Simulation summary

crystal & symmetry & method & volume [Å³/atom] \\
\hline
GeSi$_{2}$ & C2/m, monoclinic & GGA-PBEsol & 21.0 \\